r2SCAN with HSE06's shift gives glassy Al0.93Si0.07O0.78N0.5 (remark: a learned potential made the glass) a calculated Tauc gap energy ET of 4.37 eV and a RI at 633 nm of 1.836.

r2SCAN with HSE06's shift predicts that glassy Si0.81Al0.19O0.38N1.02 (remark: a learned potential made the glass) has a calculated Tauc gap energy ET of 4.92 eV and a RI at 633 nm of 1.922.

r2SCAN with HSE06's shift gives glassy Ta2O5-BaO-La2O3-SiO2 (molar ratio 46.2:30.8:7.7:15.4) (remark: a learned potential made the glass) a calculated Tauc gap energy ET of 4.93 eV and a RI at 633 nm of 1.980.

r2SCAN with HSE06's shift gives glassy Se59Si24Ge17 (remark: a learned potential made the glass; this method failed a lab check: Tauc gap, between like materials) a calculated Tauc gap energy ET of 1.71 eV.

r2SCAN with HSE06's shift predicts that amorphous La60Ta33Te7 oxide (remark: a learned potential made the glass) has a calculated Tauc gap energy ET of 4.68 eV and a RI at 633 nm of 2.062.

r2SCAN with HSE06's shift predicts that glassy Hf0.57Al0.26La0.17O1.11N0.45 (remark: a learned potential made the glass) has a calculated Tauc gap energy ET of 3.86 eV and a RI at 633 nm of 2.181.

r2SCAN with HSE06's shift gives glassy ZrO2-HfO2-TiO2-La2O3 (molar ratio 40.4:29.5:20.8:9.3) (remark: a learned potential made the glass) a calculated Tauc gap energy ET of 4.42 eV and a RI at 633 nm of 2.179.

r2SCAN with HSE06's shift predicts that glassy Sb50Se24As17S9 (remark: a learned potential made the glass; this method failed a lab check: Tauc gap, between like materials) has a calculated Tauc gap energy ET of 0.563 eV.

r2SCAN with HSE06's shift gives glassy S57Te26Ge17 (remark: a learned potential made the glass; this method failed a lab check: Tauc gap, between like materials) a calculated Tauc gap energy ET of 1.31 eV.

r2SCAN with HSE06's shift gives glassy Al2O3-HfO2-La2O3-Nb2O5 (molar ratio 52.1:29.1:12:6.8) (remark: a learned potential made the glass) a calculated Tauc gap energy ET of 4.85 eV and a RI at 633 nm of 1.876.

r2SCAN with HSE06's shift gives glassy ZnO-SnO2-SiO2-WO3 (molar ratio 46:23:17:14) (remark: a learned potential made the glass) a calculated Tauc gap energy ET of 3.58 eV and a RI at 633 nm of 1.922.

r2SCAN with HSE06's shift predicts that glassy Al2O3-HfO2-ZrO2-SiO2 (molar ratio 30.7:26.1:24.8:18.3) (remark: a learned potential made the glass) has a calculated Tauc gap energy ET of 5.52 eV and a RI at 633 nm of 1.867.